DFT results

Task: estimate the r²SCAN+rVV10 result for a surface O atom (bonded to H and Ta, and to Hf of the adsorbate; level with the adsorbate-free surface's top heavy atom) beside reacted Hf(NMe2)4 (turned into C8H26HfN4 (with H2 from the slab, on O)) on a-Ta₂O₅ (4.7 OH/nm²) (surface concentration Γ = 0.79 nm⁻²) (remark: one small patch, and a learned potential made the glass; the surface is metastable, as it has a lower form; other products may be lower).
Answer: bond length d(O-H) 0.96 Å, bond length d(O-Ta) 2.10 Å and substrate–adsorbate bond distance d(O–Hf) 2.30 Å

Q: What does r²SCAN+rVV10 give for a surface O atom (bonded to H and 2 Zn; accepting an H bond from O; 0.2 Å above the adsorbate-free surface's top heavy atom) beside the adsorbed product of the step O-ZnEt* + H2O2 → O-Zn(OEt)* + H2O (earlier: ZnEt2 binds at O-H and loses Et as C2H6) on hydroxylated wurtzite ZnO(0001) (5.6 bridging OH/nm²) (surface concentration Γ = 0.92 nm⁻²) (remark: the slab has an unscreened polarization field; the product may have lower forms)?
A: The bond length d(O-H) is 0.96 Å, the smallest bonded O–Zn distance is 2.04 Å, the largest bond length d(O–Zn) is 2.06 Å and the hydrogen-bond distance to the H of the donor O–H group is 2.08 Å.

Q: What does r²SCAN+rVV10 give for a surface O atom (bonded to H and Si, and to Al of the adsorbate; donating an H bond to O; 0.1 Å below the adsorbate-free surface's top heavy atom) beside intact adsorbed AlCl3 on SiO₂(101̄0) (α-quartz) hydroxylated with 7.6 vicinal silanols per nm² (surface concentration Γ = 0.76 nm⁻²)?
A: The bond length d(O-H) is 1.04 Å, the bond length d(O-Si) is 1.66 Å, the substrate–adsorbate bond distance d(O–Al) is 1.85 Å and the H···acceptor distance of the hydrogen bond donated to O is 1.46 Å.

Q: What does r²SCAN+rVV10 give for an O atom (bonded to H and C, and to Hf of the surface; accepting an H bond from N, donating an H bond to O) of intact adsorbed iPrOH on aminated m-HfO₂(001) (3.8 μ-NH₂ nm⁻², 3.8 μ-OH nm⁻²) (surface concentration Γ = 0.95 nm⁻²) (remark: the surface is metastable, as it has a lower form)?
A: The bond length d(O-H) is 0.99 Å, the bond length d(O-C) is 1.44 Å, the O–Hf(surf) bond length is 2.38 Å, the hydrogen-bond distance to the H of the donor N–H group is 2.27 Å, the H···acceptor distance of the hydrogen bond donated to O is 1.82 Å and the height above the topmost non-hydrogen atom of the adsorbate-free surface is 0.7 Å.

Task: estimate the r²SCAN+rVV10 result for an O atom (in HO2; bonded to H and O, and to La of the surface; donating an H bond to O) of the adsorbed product of the step OH* + H2O2 → OOH* + H2O on La₂O₃(0001) (hexagonal, hydroxylated, 10.0 OH/nm²) (surface concentration Γ = 0.83 nm⁻²) (remark: one of several forms of this termination; the surface is metastable, as it has a lower form; the product may have lower forms).
Answer: bond length d(O-H) 1.02 Å, oxygen–oxygen bond length 1.47 Å, O–La(surf) bond length 2.56 Å, H···acceptor distance of the hydrogen bond donated to O 1.60 Å and height above the topmost non-hydrogen atom of the adsorbate-free surface 0.6 Å

Task: estimate the r²SCAN+rVV10 result for an O atom (bonded to H and Si, and to Si of the surface) of intact adsorbed SiMe3(OH) on bare, unpassivated NiSi(010) (space group No. 62, Pnma setting, b shortest) (surface concentration Γ = 0.89 nm⁻²) (remark: the thin slab distorts; the surface is metastable, as it has a lower form).
Answer: bond length d(O-H) 1.00 Å, bond length d(O-Si) 1.74 Å, O–Si(surf) bond length 1.81 Å and height above the topmost non-hydrogen atom of the adsorbate-free surface 1.6 Å

Task: estimate the r²SCAN+rVV10 result for an O atom (bonded to H and Si, and to Cu of the surface) of intact adsorbed SiMe3(OH) on clean Cu(111) (surface concentration Γ = 1.14 nm⁻²).
Answer: bond length d(O-H) 0.97 Å, bond length d(O-Si) 1.69 Å, O–Cu(surf) bond length 2.16 Å and height above the topmost non-hydrogen atom of the adsorbate-free surface 2.3 Å

Task: estimate the r²SCAN+rVV10 result for an O atom (in CH4InO; bonded to H and In; accepting an H bond from O) of the adsorbed product of the step O-InMe2* + H2O → O-InMe(OH)* + CH4 (earlier: InMe3 binds at O-H and loses Me as CH4) on hydroxylated bixbyite In₂O₃(111) surface with 3.4 bridging OH groups per nm² (surface concentration Γ = 0.56 nm⁻²) (remark: the product may have lower forms).
Answer: bond length d(O-H) 0.96 Å, bond length d(O-In) 2.07 Å, hydrogen-bond distance to the H of the donor O–H group 1.73 Å and height above the topmost non-hydrogen atom of the adsorbate-free surface 1.9 Å